According to SOGGA, ordered Ba₀.₇₅Sr₀.₂₅O₂ (Immm) (remark: doubtful: it includes the strain energy of another functional's geometry) has a mixing enthalpy with respect to I4/mmm BaO₂ and I4/mmm SrO₂ of 10.66 meV/atom.